Calculated properties

MgScPtSi in P63mc, (10-10) surface, 7.5 Å film; MACE-MPA-0 (machine-learned potential); surface energy γ: 1.40 J/m2
(110) Pt₅CoFe₄ surface in P4/mmm, slab thickness = 3.8 Å; GGA-PBEsol; surface energy γ: 2.48 J/m2
In (indium) in Cmce, (001) surface, slab thickness = 5.1 Å; MACE-MPA-0 (machine-learned potential); surface energy γ: 0.33 J/m2 [experimental value: In (I4/mmm): mean surface energy = 0.63 J/m² (generally measured just below melting point)]
(001) FeTaP surface in Pnma, slab thickness = 6.9 Å; PET-MAD-S 1.6 (machine-learned potential); surface energy γ: 3.08 J/m2
(110) B1 zirconium carbide surface, slab thickness = 6.6 Å; PW91 (remark: doubtful: it includes the strain energy of another functional's geometry); surface energy γ: 3.25 J/m2 [experimental value: ZrC (Fm-3m): mean surface energy = 0.9 J/m²]
Ta2NbWMo2 in Cmm2, (010) surface, 4.6 Å film; GGA-PBEsol; surface energy γ: 2.87 J/m2
(100) Al₃NAs₂ surface in I4̄m2, slab thickness = 5.6 Å; revTPSS (remark: doubtful: it includes the strain energy of another functional's geometry); surface energy γ: 0.86 J/m2
(110) vacancy-ordered double perovskite cesium hexabromoplatinate surface in Fm3̄m, slab thickness = 3.9 Å; PET-OMAD-S (machine-learned potential); surface energy γ: 0.10 J/m2
rutile (titanium dioxide), (100) surface, slab thickness = 6.9 Å; GGA-PBE (remark: doubtful: it includes the strain energy of another functional's geometry); surface energy γ: 0.73 J/m2 [experimental value: TiO2 (rutile, P42/mnm): mean surface energy = 2.2 J/m² (calorimetry)]
PbHfO₃ (lead hafnate) in Pnma, (001) surface, slab thickness = 5.8 Å; GGA-PBEsol; surface energy γ: 0.79 J/m2
(110) CdLi₃ surface in Fm3̄m, slab thickness = 11.6 Å; LDA; surface energy γ: 0.85 J/m2
(111) L12 FeNi₃ surface in Pm3̄m, slab thickness = 6.0 Å; PET-OMat-S (machine-learned potential); surface energy γ: 2.11 J/m2
SiC (silicon carbide) in P6₃/mmc, (101̄0) surface, slab thickness = 12.4 Å; non-SCC DFTB (tight binding); surface energy γ: 1.43 J/m2 [experimental value: SiC (phase not stated): mean surface energy = 2.8 J/m² (ceramic)]
(100) Zn₅S₄Te surface in I4̄m2, slab thickness = 5.9 Å; PET-OMat-S+D3(BJ) (machine-learned potential) (remark: doubtful: the cells may differ in a second way, such as a distortion that only some of them made, so their differences needn't come from the stated change); surface energy γ: 0.61 J/m2
(010) Al₆As₂PSb₃ surface in Cm, slab thickness = 18.7 Å; GGA-PBEsol; surface energy γ: 0.61 J/m2
Cs2Se in Pnma, (001) surface, 21.4 Å film; LDA (remark: doubtful: it includes the strain energy of another functional's geometry); surface energy γ: 0.21 J/m2